{"compound": "TS of the Zn(CH2)(CH3) + OH abstraction channel in the gas-phase reaction of O atoms with Zn(CH3)2", "system": "along the triplet reaction coordinate", "method": "ωB97X-D3(BJ)", "breaking carbon–hydrogen bond distance [angstrom]": 1.30, "Mayer bond index of the breaking C···H bond": 0.52, "interatomic distance R(O-H) of the incipient bond [angstrom]": 1.18, "Mayer bond order of the forming O-H bond": 0.49}
{"compound": "the reactant complex of the gas-phase abstraction Ir(acac)3 + H → Ir(CH3C(O)CHC(CH2)O)(acac)2 + H2", "system": "doublet; acac: acetylacetonate", "method": "ωB97X-D3(BJ)", "C–H distance (bond broken in the reaction) [angstrom]": 1.10, "Mayer bond order (MBO) of the C–H bond cleaved during the reaction": 0.95, "hydrogen–hydrogen distance for the bond formed by the reaction [angstrom]": 3.53, "Mayer bond index for the H-H bond formed by the reaction": 0.00}
{"compound": "abstraction Nb(CH3O)5(g) + Cl(g) → Nb(CH3O)4(HCHO)(g) + HCl(g)", "method": "ωB97X-D3(BJ)", "bond length r(C–H) (reactant 1, reacting bond) [angstrom]": 1.10, "C-H Mayer BO (reacting bond, reactant 1)": 0.96, "Hirshfeld stockholder charge of the first reactant's niobium atom [e]": 1.00, "Hirshfeld charge of the reaction-site C atom in the first reactant [e]": -0.03}
{"compound": "reactant complex of the gas-phase abstraction Ir(Me-amd)(CO)2 + O → Ir(CH3NC(CH3)NCH2)(CO)2 + OH", "system": "triplet; Me-amd: N,N'-dimethylacetamidinate", "method": "ωB97X-D3(BJ)", "C–H distance (bond broken in the reaction) [angstrom]": 1.10, "Mayer bond order (MBO) of the C–H bond cleaved during the reaction": 0.95, "O–H separation for the bond created by the reaction [angstrom]": 3.11, "O-H Mayer bond order (bond formed by the reaction)": 0.00}
{"compound": "transition state of the gas-phase abstraction Cu(acac)2 + O → Cu(CH3C(O)CHC(CH2)O)(acac) + OH", "system": "doublet path; acac: acetylacetonate", "method": "ωB97X-D3(BJ)", "breaking carbon–hydrogen bond distance [angstrom]": 1.28, "Mayer bond index of the breaking C···H bond": 0.58, "interatomic distance R(O-H) of the incipient bond [angstrom]": 1.26, "Mayer bond order of the forming O-H bond": 0.40}